Simulation summary

α-quartz SiO2(0001) with a silanol number of 9.7 OH/nm² (all geminal), etch step (*O)2Si(OH)2 + H3PO4(g) → (*O)Si(OH)2(OPO(OH)2) + *OH (H3PO4 breaking the Si-O back bond), 1.44 nm² slab model; r²SCAN+rVV10 (remark: charges from the smooth valence density); combined Bader charge at the saddle point of the atoms originally in the gas phase: -0.17 e; summed Bader partial charge of the atoms supplied by the gas (after reaction, before product desorption): -0.13 e